DFT results

crystal & symmetry & theory & result \\
\hline
ScAl$_4$InN$_6$ & Cm, monoclinic & PBE & average distance between Sc and its 6 nearest neighbours 2.172 Å; average distance between Al and its 6 nearest neighbours 2.117 Å \\
ScIn$_4$AlN$_6$ & Pm, monoclinic & r2SCAN & average distance between Sc and its 6 nearest neighbours 2.303 Å; average distance between In and its 6 nearest neighbours 2.297 Å \\